{"formula": "Rb2PdSe2", "sg": "Immm", "case": "(100) surface, 3.8 Å film", "xc": "r2SCAN", "electron work function [eV]": 3.5}
{"formula": "Ag₃Al₄Zn₄(100) surface", "sg": "P1̄, No. 2", "case": "14.1 Å film", "xc": "r2SCAN", "calculated bandgap energy [eV]": 0.0}
{"formula": "SiY₃", "sg": "Pnma, No. 62", "xc": "HSE06", "remark": "doubtful: it includes the strain energy of another functional's geometry", "formation energy from the elements [eV/atom]": -0.5}
{"formula": "Li3TaO4", "sg": "P2/c", "case": "Zn substituting for Li (site 3 of 3), 1 in 12", "xc": "r2SCAN", "energy of substitution [eV]": 4.3}
{"formula": "Ir₂VZn(110) surface", "sg": "P4/mmm, No. 123", "case": "7.9 Å film", "xc": "HSEsol", "electronic density of states near the Fermi level (within about 0.2 eV) [states/eV per atom]": 0.550}
{"formula": "Au4In10Bi", "sg": "P-1", "case": "neutral B interstitial, 30-atom cell, from the pure elements", "xc": "r2SCAN", "defect formation energy [eV]": 2.4}
{"formula": "CrNi4", "sg": "I4/m", "case": "(110) surface, 11.7 Å film", "xc": "mBEEF", "electron work function [eV]": 4.5}
{"formula": "AlSiY", "case": "(110) film, about 7 Å thick (on the ordered crystal's own axes), with Cd for the outermost Al", "xc": "HSE06", "calculated bandgap energy [eV]": 0.0}
{"formula": "TaCrB4", "sg": "P6/mmm", "case": "(11-20) surface, 6.1 Å film", "xc": "PBEsol", "γ_surf [J/m2]": 3.0}
{"formula": "SiP", "case": "neutral P vacancy in a sheet, 64-atom cell", "xc": "r2SCAN", "electron work function [eV]": 5.4}
{"formula": "As₂Au₄PdSn", "sg": "Immm, No. 71", "xc": "PBEsol", "formation energy from the elements [eV/atom]": 0.0}
{"formula": "O₈TiVW₂(100) surface", "sg": "Imm2, No. 44", "case": "10.1 Å film", "xc": "AM05", "electronic density of states near the Fermi level (within about 0.2 eV) [states/eV per atom]": 0.389, "spin polarization near E_F [%]": 9.87, "maximum atom-resolved spin moment [μ_B]": 0.649}
{"formula": "CaF2-type cobalt disilicide", "case": "Rh_Si, 1 in 16", "xc": "optB88-vdW", "energy of substitution [eV]": 0.3}
{"formula": "Ag₂Al₅Ni(112̄0) surface", "sg": "R3m, No. 160", "case": "4.3 Å film", "xc": "LDA", "net magnetic moment μ [μB/atom]": 0.0}
{"formula": "AlO₄W", "sg": "C2/m, No. 12", "case": "Co_Al, 25% Co", "xc": "PBEsol+SOC", "remark": "doubtful", "net spin magnetic moment per cell [μ_B]": 0.497, "maximum atom-resolved spin moment [μ_B]": 0.461, "maximum absolute local orbital moment [μ_B]": 0.030}
{"formula": "Ti3ZnAl2", "sg": "P4/mmm", "xc": "r2SCAN", "a [Å]": 2.796, "cell length c [Å]": 12.08}